Calculated properties

DFT-r2SCAN run on H_i near the HfO2/GaAs(110) interface, 1.9 Å into the GaAs from interface 2, the lower (110) face of GaAs against HfO2, bonded to 1 As + 1 Ga at charge +1, bonded to 1 Ga at charge -1 (remark: one site in one model; a metastable level in HSE06; its depth differs with its charge; the same calculation in HSE06 missed its lab check) finished: ε(+1/0) − E_VBM, GaAs = 0.73 eV
CCSD(T)//ωB97X-D3(BJ) run on the gas-phase dissociative electron attachment e⁻ + ZnCl(NC4H8) → ZnCl⁻ + NC4H8, ligand: pyrrolidino (remark: not checked against measurements) finished: 0 K thermochemical limit for the reaction = 0.93 eV
r²SCAN ΔSCF run on indium zinc oxide (amorphous, 2 In per 1 Zn), O atom (of a hydroxyl; neighbours Zn at 1.96 Å (which has 4 O), In at 2.12 Å (6 O); H at 0.990 Å; 0.99 Å from the defect) at interstitial H (charge -1; as a hydroxyl; nearest metals In at 2.5 Å, Zn at 2.5 Å, In at 2.6 Å, In at 2.7 Å and In at 3.0 Å) (remark: a learned potential made the glass; it may ionize in a larger cell; metals trap two of the electrons, and in HSE06 such forms are almost never as stable as charge +1; without the cell's charged background, about 0.2 eV higher per unit of positive charge) finished: ΔE_B(O 1s) with respect to the pristine-film O average = 0.45 eV
HSE06 on r²SCAN+rVV10 geometries run on cubic (zinc blende) AlN with 18.8 cation% substitutional Mg and compensating N vacancies (6.25% of N sites), zero stress, one Al39Mg9N45 special quasirandom structure (SQS) (remark: not checked against measurements) finished: E_VBM − E_VBM(wurtzite), aligned at the anions = 0.09 eV, conduction-band offset relative to the wurtzite phase, aligned at the anions = 0.16 eV
r²SCAN+rVV10 run on Ru(10-10) surface carrying 2.2 adsorbed iodine atoms per nm², with no termination before adsorption, in-plane supercell area: 0.92 nm2 (remark: r2SCAN+rVV10's magnetism here may be an artefact) finished: Q_Bader (mean) of added I bound to 2 Ru = -0.23 e, mean I-Ru bond length for added I bonded to 2 Ru = 2.668 Å
DFT-r2SCAN run on one added water molecule (whole or as two hydroxyls) in amorphous In-Ga-Zn oxide (In:Ga:Zn = 1:4:1), at a site beside a void where it rests at charge 0 as two hydroxyls, with O bonded to Zn at 2.01 Å, Zn at 2.08 Å, In at 2.17 Å, and O bonded to Ga at 1.98 Å, Ga at 1.98 Å (remark: a learned potential made the glass; not checked against measurements, and a related check on crystals missed; one site in one model) finished: energy of the dissociated state (two OH groups) relative to the molecular state = -0.07 eV
ωB97M-V//r²SCAN+rVV10 run on HNMe2 adsorbed on bare GaSb(110), coverage 0.63 per nm², intact (remark: the same calculation in r2SCAN+rVV10 missed its lab check) finished: adsorption energy (negative if bound) = -1.48 eV
r²SCAN molecular dynamics run on Cl/Ge(100) at a coverage of 1.6 nm⁻² (substrate initially bare with p(2×2) buckled dimers), recoil ejection of Cl from the surface, primary knock-on atom Cl in the topmost position, 1 Cl–Ge bond to the slab, directed along the normal toward vacuum, 1.28 nm² cell, 0 K (remark: this method missed its lab check on differences between elements' cohesive energies; from the kinematics of one elastic head-on hit from behind, so not a sputtering threshold) finished: min. He ion impact energy for threshold recoil = 10.7 eV, min. Ne ion impact energy for threshold recoil = 4.24 eV, min. Ar ion impact energy for threshold recoil = 3.93 eV, min. Kr ion impact energy for threshold recoil = 4.69 eV, min. Xe ion impact energy for threshold recoil = 5.85 eV, electron energy at which the maximum energy transfer T_max equals the threshold recoil energy = 59.8 keV
r²SCAN with HSE06 band edges run on Aurivillius-phase SBT (space group Cmc2_1), P dopant on an O site (P_O), 8b site, CN = 1 (Ta), d_avg = 1.89 Å (remark: this method missed its lab check) finished: most positive thermodynamically stable charge state = 7 e, lowest stable defect charge state = -1 e
rev-vdW-DF2//r²SCAN+rVV10 run on (01-12)-oriented InF3 surface, ligand transfer F* + Zn(CH3)2 → CH3* + ZnF(CH3), which hands CH3 to a top In atom (originally bonded to 6 F), in-plane supercell area: 1.17 nm2 (remark: r2SCAN+rVV10 missed its lab check on barriers; a barrierless path may exist; a lower path may exist; the saddle may be that of another motion) finished: E_a from the adsorbed state = -0.02 eV, transition-state energy vs. reactants at infinite separation = -0.23 eV, activation energy of the reverse reaction, measured from the adsorbed products = 0.98 eV
r²SCAN + T-matrix and Boltzmann transport run on magnesia (MgO), Cu in an interstitial position (Cu_i), defect charge +2, spin moment 1 μ_B, 1×10²⁰ defects per cm³, 300 K, BTE-RTA, phonon-electron scattering not included (remark: this method missed its lab check on dopants that give free carriers; the defect's scattering is probably a little low; leaves out scattering by the defect's spin or reorientation; may not be converged in the phonon mesh) finished: phonon frequency at 50% cumulative lattice thermal conductivity = 6.6 THz, phonon mean free path at 50% cumulative thermal conductivity = 18 nm
binary-encounter-Bethe (BEB) theory on G0W0 levels//ωB97X-D3(BJ) run on gaseous SeHPh, name: hydrido(phenyl)selenium (remark: not checked against measurements) finished: electron energy at the ionization cross section maximum = 68 eV
DFT-PBEsol run on hydroxylated monoclinic HfO2(-111), with 2.3 terminal OH and 2.3 bridging OH per nm², band of the Al-O stretch of OH bonded to Al and Hf (mixed with the bend of OH bonded to Al and Hf; one mode per cell) at the reacting site after the step O-H* + AlMe3 → O-AlMe2* + CH4, 1.3 nm² cell (remark: the product may have lower forms) finished: mean bond length ⟨r⟩ of the stretching bonds = 1.852 Å
DFT-r2SCAN run on amorphous InGaZnO4 generated with a cooling rate of 3 K/ps, Ga atom (bonded to 4 O; 3.61 Å from the defect) at interstitial H (charge -1; as H on metal; nearest metals Ga at 1.8 Å, In at 1.9 Å, Ga at 2.6 Å, In at 2.8 Å and Zn at 3.5 Å) (remark: not checked against measurements; a learned potential made the glass; usually not the lowest form at this charge; includes a lasting rearrangement of the glass; without the cell's charged background, about 0.2 eV higher per unit of positive charge; with the core hole its sign may differ) finished: initial-state Ga 1s binding energy relative to the average for gallium in the defect-free film = 0.15 eV, initial-state gallium 1s core-electron binding energy minus that of the same atom without the defect = -0.10 eV
ωB97M-V/SMD//B3LYP-D4 run on the first transition state in the aqueous cleavage of the Al-N bond of AlCl2(H2O)-NHAl(OH)2(H2O) (a cluster model of AlN) by HF with H3O⁺, 3 further explicit waters, etchant at 1 mol/L, its parts already together, a path on which the metal first binds the new group; at this point: Al-F forms finished: Al-N WBO (bond to leaving group) = 0.49, central Al atomic charge (IAO) = 1.21 e, IAO charge on the leaving N = -1.04 e, WBI(Al–F, forming) = 0.12
rev-vdW-DF2 run on clean Cu(110) single-crystal surface, ordered monolayer of the carboxylic acid C11H5F17O2 (R-COOH → RCOO* + ½ H2, R = 1H,1H,2H,2H-perfluorodecyl), surface density 3.72 molecules per nm², 2 in each cell (remark: not checked against measurements; a thicker slab binds a little more weakly) finished: SAM formation energy per molecule vs the unfunctionalized surface and gas-phase precursor (negative if exothermic) = -1.67 eV, SAM formation energy per area vs the unfunctionalized surface and gas-phase precursor (favorable when negative) = -6.2 eV/nm²
BEEF-vdW on rev-vdW-DF2 geometries run on bare WC(0001), ending in W, ordered monolayer of the phosphonic acid C18H39O3P (R-PO(OH)2 → RPO3H* + ½ H2, R = octadecyl), surface density 3.9 molecules per nm², 2 in each cell (remark: this kind of calculation missed its lab check; such changes were mostly too negative) finished: overlayer-induced change in work function ΔW = -2.70 eV
PBEsol at r²SCAN's lattice run on 4H-silicon carbide (space group P6_3mc), Sc-F pair (Sc_Si–F_C), 4H polytype, charge state +1, point group Cs finished: interatomic distance d_F–Si from the defect F, averaged over 2 adjacent Si atoms = 1.898 Å
r²SCAN ΔSCF run on amorphous In-Ga-Zn oxide (In:Ga:Zn = 3:1:2), In atom (with a share of the trapped electrons; neighbours O at 2.13, 2.17, 2.23 and 2.39 Å; nearest metal Zn at 3.05 Å; 1.87 Å from the defect) at an O vacancy (charge 0; the missing O was bonded to 3 In; nearest metals In at 1.9 Å, In at 1.9 Å, In at 2.3 Å, Zn at 3.5 Å and Zn at 3.5 Å) (remark: not checked against measurements; a learned potential made the glass) finished: ΔE_B(In 3d) with respect to the pristine-film In average = -0.20 eV
rev-vdW-DF2 run on CH3OH adsorbed on CH2CHCH2-precovered Rh(211) with 2.8 CH2CHCH2 per nm², periodic surface cell of 1.07 square nanometres (remark: this method missed its lab check on clean surfaces) finished: adsorption energy E_ads (negative = bound) = -0.62 eV, change in E_ads with respect to the pristine surface (positive = less strongly bound) = 0.20 eV
DFT-r2SCAN run on polar orthorhombic ZrO2 (space group 29) with cation-site Gd at 12.5% and compensating O vacancies on 3.12% of the O sublattice, in-plane lattice fixed to the polar phase's (111) plane at 0% biaxial strain, most stable orientation of this phase, one Zr28Gd4O62 special quasirandom structure (remark: not checked against measurements; 4f levels left out) finished: calculated band gap E_g (counting any defect levels) = 3.97 eV
DFT-HSE06 run on P21/c-phase HfO2 with 6.25% of cation sites Y, 3.12% of cation sites Ce and 1.56% of O sites vacant to compensate charge, zero stress, one Hf29Y2CeO63 special quasirandom structure (SQS) (remark: not checked against measurements) finished: smallest pseudocubic lattice constant = 5.157 Å, intermediate pseudo-cubic cell parameter = 5.196 Å, longest pseudocubic lattice parameter = 5.320 Å
LAK on r²SCAN geometries run on amorphous In-Ga-Zn oxide (In:Ga:Zn = 2:3:1), In atom (neighbours O at 2.15, 2.20, 2.21, 2.21 and 2.45 Å; H at 1.83 Å; nearest metal In at 3.00 Å; 1.83 Å from the defect) at an O vacancy holding two H (charge 0; as two H on metals; the missing O was bonded to 1 In and 2 Ga; nearest metals Ga at 1.8 Å, In at 2.2 Å, Ga at 2.4 Å, Ga at 3.4 Å and Ga at 3.8 Å) (remark: such values missed their lab check, which had only other elements; a learned potential made the glass) finished: C_Q(¹¹⁵In) = -266 MHz, quadrupolar asymmetry parameter η_Q = 0.27
r²SCAN+rVV10 run on Y2Si2O7 with an amorphous structure, one Kr atom (remark: not checked against measurements; a learned potential made the glass) finished: ΔE_sol (free gas → lowest-energy site, negative if exothermic, median over 5 cells) = 0.83 eV, dissolution energy at the most favorable site including zero-point energy (referenced to the free gas, negative for binding, median across 5 cells) = 0.86 eV
r²SCAN ΔSCF run on glassy Ga2O3, Ga atom (neighbours O at 1.85, 1.87, 1.87 and 1.90 Å; nearest metal Ga at 2.97 Å; 2.41 Å from the defect) at interstitial H (charge +1; as a hydroxyl; nearest metals Ga at 2.4 Å, Ga at 2.7 Å, Ga at 3.1 Å, Ga at 3.3 Å and Ga at 3.3 Å) (remark: not checked against measurements; a learned potential made the glass; without the cell's charged background, about 0.2 eV higher per unit of positive charge) finished: ΔE_B(Ga 2p) with respect to the pristine-film Ga average = 0.70 eV
rev-vdW-DF2 run on reaction 26 HfSi(s) + Hf(N(CH3)2)3Cp(g) → 13 HfSi2(s) + 11 HfC(s) + 3 HfN(s) + 23/2 H2(g) (remark: this method missed its lab check, putting depositions too far uphill) finished: ΔE_rxn (electronic) = -9.25 eV, reaction free energy at 200 °C with each gas at 1 bar = -17.76 eV, reaction free energy at 300 °C with each gas at 1 bar = -18.91 eV, reaction free energy at 400 °C with each gas at 1 bar = -20.13 eV
TASK run on an O vacancy with added H near the interface of amorphous HfO2 on monolayer MoS2, 1.1 Å into the amorphous HfO2 from interface 1 (remark: one site in one model; shallow levels aren't counted; the passivant doesn't stay bonded at the defect; includes a wider rearrangement of the stack) finished: charge state stable throughout the bandgap of single-layer MoS2 = 3 e
PBE0-D3(BJ)/SMD//B3LYP-D4 run on HF-assisted oxidation by H2O2 in water of the Ge-Si bond in a GeH(OH)2-SiH3 cluster representing SiGe, +3 explicit H2O, [preassociated etchant] = 1 M, stepwise oxidation (remark: this method missed its lab check; the change with temperature is unreliable; B3LYP-D4 and ωB97M-V disagree, so the saddle may be misplaced; ωB97M-V's barriers for Ge and SiGe are far above those from measured etch rates) finished: log10 k (Eyring, per bond, k in s⁻¹, 80 °C, 1 M preassociated etchant) = 1.4
DFT-HSE06 run on O dangling bond (backed by one Ge) with F in place of the O near the interface of GeO2 on Ge(001) (model 2), 4.3 Å from interface 2 on the amorphous GeO2 side (remark: one site in one model; shallow levels aren't counted) finished: q for all E_F within the Ge band gap = 0.00 e
r²SCAN+rVV10 run on α-cristobalite SiO2(101) with 4.9 single silanols per nm², band of the Si-O stretch of OH bonded to Si (mixed with the motion of the slab's own bonds; bend of OH bonded to Si; the higher in wavenumber of 2 such; 6 modes per cell) at the reacting site after the step O-SiMe3* + BCl3 → O-BCl2* + SiMe3Cl (earlier: SiMe3(NMe2) binds at O-H and loses NMe2 as HNMe2), 1.6 nm² cell (remark: not checked against measurements; the product may have lower forms) finished: IR intensity per cell from the dynamic dipole normal to the surface = 220 km/mol
r²SCAN+rVV10 run on a Ge dangling bond (backed by three Ge) near the interface of HfO2 on Ge(001), 0.7 Å into the Ge from interface 2, the lower (001) face of Ge against HfO2, total charge 0, reaction: Ge• + HF → Ge-F + H (remark: one path at one site in one model; the released atom ends up bonded, not free; not checked against measurements) finished: activation energy of the forward reaction = 0.06 eV
PBEsol with a finer k-mesh on r²SCAN+rVV10 geometries run on ferroelectric o-phase (Pca21) Hf0.5Zr0.5O2 (001) layer between two grounded Ti-terminated TiN (111) contacts, N = 8 cation planes, ordered alloy, strained rock-salt TiN fitted to the film, atomically sharp single-domain model, polarization referenced to cubic fluorite, 1/2 O removed for every outermost cation at the top interface, polarization directed toward the top interface (remark: the same calculation in HSE06 missed its lab check; the film became distorted at an interface) finished: electron barrier Φ_e at the interface with negative bound polarization charge = 0.83 eV, Φ_n (P pointing toward the interface) = 0.35 eV